amorphous InGaZnO₄ with a low mass density of 4.75 g cm⁻³, O atom (of a hydroxyl; neighbours Ga at 1.87 Å (which has 4 O), In at 2.21 Å (6 O); H at 0.964 Å; 0.96 Å from the defect) at interstitial H (charge +1; as a hydroxyl; nearest metals Ga at 2.4 Å, In at 2.7 Å, Ga at 3.3 Å, Zn at 3.5 Å and Ga at 3.7 Å); LAK on r2SCAN geometries (remark: such values missed their lab check; a learned potential made the glass; the sign means little, as η is near 1); quadrupole coupling C_Q of ¹⁷O -7.31 MHz; field-gradient asymmetry η 0.97